At the DFT-PBEsol level, AgCuAl2S4 (silver copper aluminum sulfide) (I-42m) (at p = 5 GPa) shows a hole conductivity effective mass (directional harmonic mean) of 0.541 m₀.